Crystal; Symmetry; Functional; Remark; Result
intermetallic FePdPt2; P4/mmm, #123; PET-OMat-S (machine-learned potential); -; "shear modulus (Hill average) 74.67 GPa; Young's modulus (Hill average) 197.2 GPa; elastic constant C11 243.5 GPa; elastic constant C12 156.8 GPa; elastic constant C13 149.7 GPa; elastic constant C33 251.6 GPa"
CuGa3Sb2Te2; P-4m2; DFT (PBEsol); -; "shear modulus (Hill average) 27.90 GPa; Young's modulus (Hill average) 71.30 GPa; elastic constant C11 95.18 GPa; elastic constant C12 23.83 GPa; elastic constant C13 41.17 GPa; elastic constant C33 78.23 GPa"
NbCoPdSi2 (niobium cobalt palladium silicide); I-4m2, #119; hybrid DFT (HSE06); doubtful; "shear modulus (Hill average) 60.41 GPa; Young's modulus (Hill average) 163.5 GPa; elastic constant C11 225.8 GPa; elastic constant C12 179.6 GPa; elastic constant C13 142.9 GPa; elastic constant C33 288.4 GPa"
LiFeZr2O6; R3; Hartree-Fock; -; "shear modulus (Hill average) 81.15 GPa; Young's modulus (Hill average) 207.3 GPa; elastic constant C11 302.2 GPa; elastic constant C12 128.0 GPa; elastic constant C13 73.51 GPa; elastic constant C33 258.1 GPa"
intermetallic ZrAu2Zn; P4/mmm, #123; MACE-MPA-0 (machine-learned potential); -; "shear modulus (Hill average) 35.01 GPa; Young's modulus (Hill average) 95.65 GPa; elastic constant C11 138.2 GPa; elastic constant C12 113.2 GPa; elastic constant C13 105.2 GPa; elastic constant C33 148.7 GPa"
MgZn3Si4O12; C2; SevenNet-0 (machine-learned potential); -; "shear modulus (Hill average) 30.06 GPa; Young's modulus (Hill average) 82.54 GPa; highest zone-centre vibration of the computed cell 1071 cm⁻¹; energy of mixing from ZnSiO3 and MgSiO3 in the Ibam structure -1.133 meV/atom; Poisson's ratio (Hill average) 0.373; longitudinal speed of sound in a polycrystal 7.003 km/s"
Na2GaAlO4 (sodium gallium aluminum oxide); I-4, #82; PET-MAD-S 1.6 (machine-learned potential); -; "shear modulus (Hill average) 36.23 GPa; Young's modulus (Hill average) 94.32 GPa; elastic constant C11 162.3 GPa; elastic constant C12 46.38 GPa; elastic constant C13 71.08 GPa; elastic constant C33 72.62 GPa"
LuGa2N3; Imm2; SevenNet-0+D3(BJ) (machine-learned potential); -; "shear modulus (Hill average) 53.33 GPa; Young's modulus (Hill average) 143.0 GPa; Poisson's ratio (Hill average) 0.341; longitudinal speed of sound in a polycrystal 5.408 km/s; transverse speed of sound in a polycrystal 2.657 km/s; elastic Debye temperature 377.2 K"
MgLaNi2As2 (magnesium lanthanum nickel arsenide); P-3m1, #164; SevenNet-0 (machine-learned potential); -; "shear modulus (Hill average) 32.44 GPa; Young's modulus (Hill average) 87.94 GPa; elastic constant C11 177.9 GPa; elastic constant C12 110.3 GPa; elastic constant C13 76.03 GPa; elastic constant C33 100.2 GPa"
ZrNi3Si2 (zirconium nickel silicide); P6/mmm, #191; hybrid DFT (HSE06); doubtful; "shear modulus (Hill average) 121.3 GPa; Young's modulus (Hill average) 300.4 GPa; elastic constant C11 340.1 GPa; elastic constant C12 92.13 GPa; elastic constant C13 110.6 GPa; elastic constant C33 431.3 GPa"
Y2Fe4SiGe3; Amm2, #38; PET-OMat-S (machine-learned potential); -; "shear modulus (Hill average) 58.38 GPa; Young's modulus (Hill average) 149.8 GPa; highest zone-centre vibration of the computed cell 391.6 cm⁻¹; energy of mixing from YFe2Ge2 and YFe2Si2 in the I4/mmm structure 1.550 meV/atom; Poisson's ratio (Hill average) 0.283; longitudinal speed of sound in a polycrystal 5.330 km/s"
Mg2CdZnTe4 (magnesium cadmium zinc telluride); Pmm2, #25; PET-OMAD-S (machine-learned potential); -; "shear modulus (Hill average) 13.78 GPa; Young's modulus (Hill average) 36.97 GPa; Poisson's ratio (Hill average) 0.342; longitudinal speed of sound in a polycrystal 3.470 km/s; transverse speed of sound in a polycrystal 1.702 km/s; elastic Debye temperature 178.9 K"